Calculated properties

We ran rev-vdW-DF2 on subsurface interstitial Cl under the Si-terminated hexagonal MoSi<sub>2</sub>(10-11) surface (1.4 Cl nm⁻², minimum-energy site for 2.15 Å ≤ depth ≤ 4.3 Å) (remark: metastable, as a structure with a displaced host atom lies over 1 eV lower) and found that its maximum displacement of the host atoms is 0.85 Å and its host-lattice strain energy is 4.32 eV. We ran rev-vdW-DF2 on the saddle point for H migration into the Ni/Si-terminated (010) surface of NiSi (axes b < a < c, the most weakly bound atom of an adsorbed layer of 10.4 H atoms/nm² (6 per cell), with the others left on the surface, between its most stable site on the surface and that up to 2.15 Å deep) and found that its largest H-induced displacement of a host atom (all H atoms in the cell combined) is 0.21 Å and its E<sub>strain</sub> of the host lattice (whole cell, due to all H atoms) is 0.43 eV. When an interstitial O atom beneath the Ru(10-11) surface (10 O adatoms per cell (15.1 nm⁻²), the most weakly bound one moved to its preferred site between 2.15 and 4.3 Å deep while the rest remain adsorbed) is calculated with rev-vdW-DF2, the largest O-induced displacement of a host atom (all O atoms in the cell combined) is 0.39 Å and the E<sub>strain</sub> of the host lattice (whole cell, due to all O atoms) is 2.97 eV. We ran rev-vdW-DF2 on the activated complex for sulfur diffusion into the scandium-terminated (010) face of ScSi (axes c < a < b, 1.7 S atoms/nm², between its most stable site up to 2.15 Å deep and that 2.15 to 4.3 Å deep) (remark: a whole plane shifted sideways, so it may depend on the slab's size; the saddle leads to a state with a displaced host atom) and found that its maximum displacement of the host atoms is 1.12 Å and its host-lattice strain energy is 3.26 eV. We ran rev-vdW-DF2 on the transition state for diffusion of Cl into the Cu(111) surface (2.0 Cl atoms/nm², between its most stable site on the surface and that 2.15 to 4.3 Å deep) (remark: a whole plane shifted sideways, so it may depend on the slab's size; the saddle leads to a state with a displaced host atom) and found that its maximum displacement of the host atoms is 1.63 Å and its host-lattice strain energy is 3.65 eV.